DFT results

With r2SCAN+rVV10, we obtain for the reaction BH2* → BH* + H* (decomposition of an adsorbed fragment; the group's H moves to a surface Ge atom that is three or more bonds from its site, and its B atom bonds to a surface Ge atom that is two bonds from its site) at the two atoms of one dimer (Ge-BH2 and Ge-H) on otherwise clean Ge(001)-(2×1) surface (2.56 nm² supercell) (remark: a state with two lone dangling bonds may have a lower, spin-polarized form; the surface rearranged as it relaxed) a length of the new H-Ge bond in the product of 1.55 Å and a length of the new B-Ge bond in the product of 2.07 Å.
Calculations on a coherently strained Pd film on bare cubic TaN(100) with PBEsol (remark: the same calculation in r2SCAN+rVV10 missed its lab check on wetting; depends on the slab's thickness, as the crystal is unstable; a layer relaxed to another structure in this method; includes a change of the substrate itself; a form with a torn or sheared substrate is lower; a soft, vacancy-free slab, unlike the real crystal; the slab's layers can slide, which moves energies by 0.2 eV) yield an energy per atom to add monolayer 2 from the unstrained bulk metal of -0.02 eV.
With optB86b-vdW, we obtain for a bilayer of H-MoSTe (Te-Mo-S from the bottom) on WSe2 sliding from AbA BaB to AbA CbC stacking (atomic planes listed from the bottom, A/B/C for anions, layers strained to share one in-plane unit cell) (remark: not checked against measurements; sensitive to the choice of valence shells) an interlayer binding energy (in AbA BaB stacking) of 26.12 meV/Å², a sliding barrier (out of AbA BaB stacking) of 38.65 meV per unit cell, a sliding barrier per area (out of AbA BaB stacking) of 4.057 meV/Å², a sliding barrier (out of AbA CbC stacking) of 1.12 meV per unit cell and a peak interlayer shear stress (out of AbA BaB stacking) of 761 MPa.
Calculations on the Σ3 (22-1)/(001)[1-10] asymmetric tilt grain boundary in L12 Al3Sc with LAK + Landauer transport (remark: the same calculation in r2SCAN missed its lab check on pure metals' clean boundaries) yield a specific resistance of 1.43 fΩ m², a mean electron reflection probability (incident from the (22-1) grain) of 43.7 %, a mean electron reflection probability (incident from the (001) grain) of 45.8 % and a Landauer conductance per area of 0.3141 ×10¹⁵ S/m².
Calculations on a nitrogen–gallium divacancy (V_N–V_Ga) in gallium nitride (GaN) (charge -1, spin 1/2, about C1 symmetry, nucleus: Ga with 4 N at 1.93 to 1.95 Å, 1.93 Å from the atom with the most spin) with r2SCAN on HSE06 geometries (remark: the isotropic part lacks core polarization; in a test radical the isotropic part was over 25% off the all-electron value) yield an isotropic ⁶⁹Ga hyperfine coupling a of -96.7 MHz and an axial ⁶⁹Ga hyperfine coupling b (A∥ = a + 2b) of 3.15 MHz.
Calculations on LaPd2Ge2 in I4/mmm (r2SCAN structure) with PBEsol + Boltzmann transport with a constant mean free path (remark: the same calculation in r2SCAN missed its lab check) yield an ordinary weak-field Hall coefficient at 295 K (negative if electron-like) (field along a) of 1.65 ×10⁻¹⁰ m³/C, an ordinary weak-field Hall coefficient at 295 K (negative if electron-like) (field along c) of -1.40 ×10⁻¹⁰ m³/C and an ordinary weak-field Hall coefficient at 295 K (negative if electron-like) (averaged over directions) of 0.631 ×10⁻¹⁰ m³/C.
Calculations on a Zn atom (neighbours O at 1.91, 2.00, 2.05 and 2.16 Å; H at 1.76 Å; nearest metal Zn at 2.88 Å; 1.76 Å from the defect) at interstitial H (charge 0; as H on metal; nearest metals Zn at 1.8 Å, Zn at 1.9 Å, Ga at 2.5 Å, Ga at 3.2 Å and Zn at 3.5 Å) in amorphous GaZnO_x (Ga/Zn = 1/1) with LAK on r2SCAN geometries (remark: a learned potential made the glass; the structure isn't a minimum in HSE06; the isotropic part lacks core polarization; this form is never the stable one in HSE06) yield an isotropic ⁶⁷Zn hyperfine coupling of -39.9 MHz, a principal ⁶⁷Zn hyperfine value (smallest in size) of -25.4 MHz, a principal ⁶⁷Zn hyperfine value (middle in size) of -38.0 MHz and a principal ⁶⁷Zn hyperfine value (largest in size) of -56.2 MHz.
Calculations on layered hexagonal GaN alloyed with Sc (50% of the cation sublattice), flat layers imposed (lattice-matched in plane to wurtzite (0001), biaxially strained by +3%, one SQS supercell (Ga24Sc24N48)) with HSE06 on r2SCAN+rVV10 geometries (remark: this method missed its lab check) yield a calculated band gap (counting any defect levels) of 2.51 eV.
With harmonic transition-state theory on RPBE//rev-vdW-DF2, we obtain for the reaction CCHCHC* → 2 CHC* on Al/Ni-terminated NiAl(110) a log10 of the forward rate constant in s⁻¹ (200 °C) of -2.7, a log10 of the forward rate constant in s⁻¹ (300 °C) of 0.0, a log10 of the forward rate constant in s⁻¹ (400 °C) of 2.0 and a log10 of the backward rate constant in s⁻¹ (300 °C, per site at unit coverages) of 5.3.
Calculations on a free-standing 0.76 nm diameter [100] nanowire of TiSi in Pnma (20 atoms per repeat, as Ti10Si10, 300 K, current along the wire, by projection on atomic spheres) with r2SCAN (remark: magnetic here, unlike the bulk, perhaps spuriously; functionals differ widely on its moments) yield a share of the ballistic conductance (on the undercoordinated atoms) of 87.0 %.
With r2SCAN, we obtain for Ni solute at the Σ3 (112)[1-10] STGB in fcc Cu (substitutional at a Cu site 2.0 Å from the GB plane, one solute per 0.63 nm²) (remark: this method missed its lab check) a segregation energy from a substitutional site in bulk Cu (negative if bound) of 0.00 eV.
Calculations on H at a vacancy trap on the Ti sublattice of titanium silicide (TiSi2) in Fddd, #70 (H with 2 Si and 1 Ti neighbors) with r2SCAN (remark: not checked against measurements) yield a binding energy of interstitial H to the vacancy (positive if they attract, without zero-point energy) of 0.25 eV and a binding energy of interstitial H to the vacancy (positive if they attract, with zero-point energy) of 0.29 eV.
Calculations on Cl* + Si2H6* → HCl* + SiH3SiH2* on Si-terminated CoSi2(111) with r2SCAN+rVV10//rev-vdW-DF2 (remark: the same calculation in rev-vdW-DF2 missed its lab check; an adsorbed state has a lower form, perhaps behind a barrier; a lower minimum lies just before the saddle; DFT didn't follow the whole path) yield an activation barrier from the separately adsorbed reactants of 0.76 eV.
Calculations on the hop of a host Al atom into an adjacent Al vacancy in Al2Sc intermetallic in Fd-3m, #227 (d = 2.67 Å, Δ(x, y, z) = (0, 0.25, 0.25) in fractional coordinates) with r2SCAN (remark: not checked against measurements) yield an energy barrier of 0.62 eV.
With RPBE//rev-vdW-DF2, we obtain for MoO(NH)Cl4(ad) → MoO(NH)Cl3(ad) + Cl(ad) on β-Mo2N(001) (Mo/N-terminated) an activation barrier from the adsorbed reactant of 0.09 eV.
Calculations on an O atom (bonded to 2 Ga and 1 Zn at 1.87 to 2.08 Å) (the higher in coupling of 2 such) in amorphous GaZnO_x (Ga/Zn = 2/1) (defect-free, melt-quenched sample 1) with r2SCAN with semicore states (remark: such values missed their lab check; a learned potential made the glass) yield a quadrupole coupling C_Q of ¹⁷O of 5.51 MHz.
With HSE06 on r2SCAN geometries, we obtain for an O atom (neighbours Ga at 2.00 Å (which has 4 O), Zn at 2.08 Å (4 O), In at 2.09 Å (4 O), Zn at 2.14 Å (4 O); 3.72 Å from the defect) at interstitial H (charge -1; as H on metal; nearest metals Zn at 1.6 Å, Ga at 1.9 Å, Zn at 2.7 Å, Zn at 3.0 Å and Zn at 3.6 Å) in InGaZnO4 (amorphous) (remark: such values missed their lab check; a learned potential made the glass; usually not the lowest form at this charge) a quadrupole coupling C_Q of ¹⁷O of -3.04 MHz and a field-gradient asymmetry η of 0.67.
Calculations on a Cl atom (bonded to 3 Mo of the surface; one of 3 alike) of reacted SiCl4 (split into ClSi (on Mo) and 3 × Cl (on Mo)) on bare (110)-oriented molybdenum surface (at a coverage of 0.89/nm²) with PBEsol ΔSCF on r2SCAN+rVV10 geometries (remark: not checked against measurements; other products may be lower) yield a core-level Cl 2p3/2 binding-energy shift (relative to Cl bonded to Si in gaseous SiCl4, after adding the adsorbate-free surface's work function) of -2.59 eV.
Calculations on the gas-phase reaction NH3 + cyclo[NHSiH2NHSiH2] → NH2SiH2NHSiH2NH2 (second reactant: a molecular model of a silazane ring of two Si; surface modeled: silicon nitride) with PBE0-D3(BJ)//ωB97X-D3(BJ) (remark: not checked against measurements; a structure keeps a stray imaginary mode) yield an activation enthalpy at 298 K (from separated reactants, singlet path) of 48.2 kJ/mol.
With HSE06 on r2SCAN geometries, we obtain for 4H-SiC (P63mc) with P on 1.56% of the Si sites (7.6×10²⁰ cm⁻³) (periodic array of neutral dopants, site beside 4 C (quasi-cubic), at the undoped r2SCAN lattice, site symmetry 3m, no spin-orbit coupling) (remark: not checked against measurements; another form is close in energy, and other methods may prefer it) a shift of the valence band edge on doping (aligned at the host's cores) of -0.021 eV, a spectral weight kept by the valence band edge of 98 %, a share of the valence band edge on P of 0.3 %, a shift of the conduction band edge on doping (aligned at the host's cores) of -0.055 eV, a spectral weight kept by the conduction band edge of 96 % and a share of the conduction band edge on P of 2.6 %.
With rev-vdW-DF2, we obtain for Sn single atom on pristine 1H-phase TaS2 monolayer, free-standing (where the adatom comes to rest) a Bader charge of Sn of 1.01 e, a Hirshfeld moment of Sn of 0.00 μB, a net spin moment of 0 μB, a shortest Sn-S distance of 2.62 Å and a shortest Sn-Ta distance of 3.30 Å.
With PBE0-D3(BJ)//ωB97X-D3(BJ), we obtain for the electron-attachment-induced cleavage of vapor-phase TaO2F into neutral TaO2 and the atomic fluorine anion (remark: not checked against measurements) a thermochemical threshold energy at 0 K of 2.60 eV.
With r2SCAN, we obtain for CeO2 in Fm-3m (fluorite-type structure, in tension along [110], other stresses relaxed) (remark: past the first instability in r2SCAN) a transverse strain (perpendicular to the load and to [001], at 15% tensile strain) of -6.0 %, a transverse strain (perpendicular to the load and to [001], at 17.5% tensile strain) of -6.6 %, a transverse strain (perpendicular to the load and to [001], at 20% tensile strain) of -7.1 %, a transverse strain (perpendicular to the load and to [001], at 22.5% tensile strain) of -7.5 %, a transverse strain (perpendicular to the load and to [001], at 25% tensile strain) of -7.9 % and a transverse strain (perpendicular to the load and to [001], at 27.5% tensile strain) of -8.3 %.
Calculations on Y-W co-doped m-Hf0.5Zr0.5O2 (P21/c), 12.5 cat% Y and 6.25 cat% W (relaxed lattice parameters and positions (zero stress), one Hf13Zr13Y4W2O64 SQS, no configurational averaging) with r2SCAN+rVV10 yield a mean Born effective charge of Y of 3.99 e, a mean Born effective charge of Hf of 5.23 e, a mean Born effective charge of Zr of 5.26 e, a mean Born effective charge of W of 6.72 e and a mean Born effective charge of O of -2.59 e.